[AM05] ordered In₀.₅Ga₀.₅P [R-3m], neutral point defect V_In, 32-atom cell (remark: doubtful): net spin moment of the cell = 0.409 μB, largest spin moment on one atom = 0.040 μB
[r2SCAN+rVV10] In₃GaAl₃N₇ [Cm], point defect Cd_In (site 1 of 3), 1 in 6 (remark: doubtful: the moment doesn't fit the electron count, so bands are partly filled on this k-mesh): net spin moment of the cell = 0.506 μB, largest spin moment on one atom = 0.252 μB
[mBEEF] ScGaAlN3 [Cmc21], neutral Sc interstitial, 24-atom cell: net spin moment of the cell = 1 μB, largest spin moment on one atom = 0.144 μB
[MVS] InAl₃P₂As₂ [Amm2], neutral point defect V_As (next to 2 Al and 2 In), 32-atom cell: net spin moment of the cell = 1 μB, largest spin moment on one atom = 0.084 μB
[PBEsol] Ag₃Cu₃P₂S₈ [P1], point defect Pb_Ag (site 3 of 3), 1 in 6: net spin moment of the cell = 1 μB, largest spin moment on one atom = 0.167 μB
[r2SCAN+D3(BJ)] delta-GaSe [P63mc], Pb substituting for Ga (site 2 of 4), 1 in 24 (remark: doubtful): net spin moment of the cell = 0.250 μB, largest spin moment on one atom = 0.036 μB
[Hartree-Fock] Rb₂CuCl₂Br₂ [P2₁/c], point defect Ga_Cu, 1 in 4 (remark: doubtful): net spin moment of the cell = 2 μB, largest spin moment on one atom = 0.917 μB
[PBEsol+D3(BJ)] Rb4In2S5 [P-1], N substituting for S (site 3 of 5), 5% N: net spin moment of the cell = 1 μB, largest spin moment on one atom = 0.911 μB